Simulation summary

[r2SCAN meta-GGA] trigonal ZrTiSnC (P-3m1): mean Bader charge (Zr) = 1.55 e, mean Bader charge (Ti) = 1.50 e, mean Bader charge (Sn) = -0.91 e, mean Bader charge (C) = -2.14 e
[r²SCAN+rVV10] trigonal BaMgCdBr6 (P-31c): mean Bader charge (Ba) = 1.60 e, mean Bader charge (Mg) = 1.72 e, mean Bader charge (Cd) = 1.11 e, mean Bader charge (Br) = -0.74 e
[r2SCAN meta-GGA] orthorhombic BiCu5S4 (Pmmn): mean Bader charge (Bi) = 1.06 e, mean Bader charge (Cu) = 0.48 e, mean Bader charge (S) = -0.86 e
[r2SCAN meta-GGA] Mg4Ni3Cu (P4/mmm): mean Bader charge (Mg) = 1.56 e, mean Bader charge (Ni) = -1.61 e, mean Bader charge (Cu) = -1.40 e
[r2SCAN meta-GGA] tetragonal Ti4MnBe3 (P4/mmm): mean Bader charge (Ti) = 1.04 e, mean Bader charge (Mn) = -1.45 e, mean Bader charge (Be) = -0.90 e
[r2SCAN meta-GGA] ScPtZn2 (Pmmn): mean Bader charge (Sc) = 1.59 e, mean Bader charge (Pt) = -1.56 e, mean Bader charge (Zn) = -0.01 e
[r²SCAN+rVV10] rhombohedral Rb3AgSe2 (R-3c): mean Bader charge (Rb) = 0.78 e, mean Bader charge (Ag) = -0.01 e, mean Bader charge (Se) = -1.17 e
[r2SCAN meta-GGA] tetragonal SrIr4In6 (I-42m): mean Bader charge (Sr) = 1.39 e, mean Bader charge (Ir) = -1.12 e, mean Bader charge (In) = 0.52 e
[r2SCAN meta-GGA] Y5Ge6 (Cmmm): mean Bader charge (Y) = 1.55 e, mean Bader charge (Ge) = -1.30 e
[r2SCAN meta-GGA] orthorhombic CrMnZn (Imm2): mean Bader charge (Cr) = 0.35 e, mean Bader charge (Mn) = 0.13 e, mean Bader charge (Zn) = -0.48 e
[r2SCAN meta-GGA] hexagonal V4AlSiC2 (P-6m2): mean Bader charge (V) = 1.14 e, mean Bader charge (Al) = -0.28 e, mean Bader charge (Si) = -0.79 e, mean Bader charge (C) = -1.75 e
[r2SCAN meta-GGA] orthorhombic Rh2GeP (Pmc2_1): mean Bader charge (Rh) = -0.22 e, mean Bader charge (Ge) = 0.51 e, mean Bader charge (P) = -0.07 e
[r²SCAN+U+rVV10] orthorhombic C3H7MnNO7 (P2_12_12_1): mean Bader charge (N) = -0.64 e, mean Bader charge (H) = 0.35 e, mean Bader charge (Mn) = 1.61 e, mean Bader charge (C) = 1.71 e, mean Bader charge (O) = -1.22 e
[r2SCAN meta-GGA] tetragonal La8Ge5Bi (I-4): mean Bader charge (La) = 1.38 e, mean Bader charge (Ge) = -1.89 e, mean Bader charge (Bi) = -1.61 e
[r2SCAN meta-GGA] trigonal Sc3AgGa2 (P-3m1): mean Bader charge (Sc) = 1.46 e, mean Bader charge (Ag) = -1.36 e, mean Bader charge (Ga) = -1.51 e
[r2SCAN meta-GGA] Zr2Co2Zn (P4/mbm): mean Bader charge (Zr) = 1.43 e, mean Bader charge (Co) = -1.15 e, mean Bader charge (Zn) = -0.55 e
[r²SCAN+rVV10] orthorhombic SnTeSe (Pmn2_1): mean Bader charge (Sn) = 1.10 e, mean Bader charge (Te) = -0.40 e, mean Bader charge (Se) = -0.70 e
[r2SCAN meta-GGA] SrYb2(PO4)2·2H2O (C2/m): mean Bader charge (Sr) = 1.70 e, mean Bader charge (Yb) = 1.68 e, mean Bader charge (H) = 0.62 e, mean Bader charge (P) = 3.86 e, mean Bader charge (O) = -1.53 e
[r²SCAN+rVV10] tetragonal PbEuTe2 (P4/mmm): mean Bader charge (Pb) = 0.76 e, mean Bader charge (Eu) = 1.42 e, mean Bader charge (Te) = -1.09 e
[r2SCAN meta-GGA] tetragonal U2Ni2Sn (P4/mbm): mean Bader charge (U) = 1.24 e, mean Bader charge (Ni) = -0.94 e, mean Bader charge (Sn) = -0.60 e
[r2SCAN meta-GGA] Cu6GaAl3 (P21/m): mean Bader charge (Cu) = -0.69 e, mean Bader charge (Ga) = 0.02 e, mean Bader charge (Al) = 1.37 e
[r2SCAN meta-GGA] La2CCl (R-3m): mean Bader charge (La) = 1.49 e, mean Bader charge (C) = -2.09 e, mean Bader charge (Cl) = -0.88 e
[r²SCAN+U] tetragonal Cs4TlNp3O12 (I4/mmm): mean Bader charge (Cs) = 0.86 e, mean Bader charge (Tl) = 0.85 e, mean Bader charge (Np) = 2.85 e, mean Bader charge (O) = -1.07 e
[r2SCAN meta-GGA] EuBe2P2 (P-3m1): mean Bader charge (Eu) = 1.34 e, mean Bader charge (Be) = 1.60 e, mean Bader charge (P) = -2.27 e
[r2SCAN meta-GGA] tetragonal CoNi2InC (P4/mmm): mean Bader charge (Co) = 0.29 e, mean Bader charge (Ni) = 0.16 e, mean Bader charge (In) = 0.53 e, mean Bader charge (C) = -1.14 e
[r2SCAN meta-GGA] tetragonal SrPdCuSb2 (I-4m2): mean Bader charge (Sr) = 1.43 e, mean Bader charge (Pd) = -0.61 e, mean Bader charge (Cu) = -0.01 e, mean Bader charge (Sb) = -0.41 e
[r2SCAN meta-GGA] monoclinic Cu5Au6In (P2/m): mean Bader charge (Cu) = 0.34 e, mean Bader charge (Au) = -0.43 e, mean Bader charge (In) = 0.86 e
[r2SCAN meta-GGA] rhombohedral Sc6PoO12 (R-3): mean Bader charge (Sc) = 2.12 e, mean Bader charge (Po) = 3.06 e, mean Bader charge (O) = -1.31 e
[r2SCAN meta-GGA] Mg4MoRh5 (P4/mmm): mean Bader charge (Mg) = 1.58 e, mean Bader charge (Mo) = 0.80 e, mean Bader charge (Rh) = -1.43 e
[r2SCAN meta-GGA] orthorhombic perovskite BaTiO3: mean Bader charge (Ba) = 1.58 e, mean Bader charge (Ti) = 2.29 e, mean Bader charge (O) = -1.29 e
[r2SCAN meta-GGA] orthorhombic Sc6Co2Te (Immm): mean Bader charge (Sc) = 1.11 e, mean Bader charge (Co) = -2.40 e, mean Bader charge (Te) = -1.86 e
[r2SCAN meta-GGA] ThCdAsN (R-3m): mean Bader charge (Th) = 2.35 e, mean Bader charge (Cd) = 0.51 e, mean Bader charge (As) = -1.10 e, mean Bader charge (N) = -1.75 e